Computed values

With DFT (r2SCAN), we obtain for SrPtIrO$_{6}$ (space group P312) (at T = 600 K) a lattice thermal conductivity (k$_{L}$) of 4.0 W m-1 K-1, a lattice contribution to thermal conductivity in the isotopically pure limit of 4.0 W m-1 K-1, a κ$_{lat}$ (grain size 100 nm) of 3.2 W m-1 K-1, a lattice contribution to the thermal diffusivity of 1.5 mm²/s, a constant-volume heat capacity of 2.71 MJ/(m³ K) and a heat-capacity-weighted anharmonic phonon linewidth as a percentage of frequency of 2.1.
With r2SCAN+rVV10, we obtain for CuZn(OH)$_{3}$Cl (space group P2$_{1}$/m) (at T = 300 K) a median mean free path of heat-carrying phonons of 33 nm, a median phonon group velocity (heat-carrying modes) of 2.6 km/s and a median lifetime of heat-carrying phonons of 12 ps.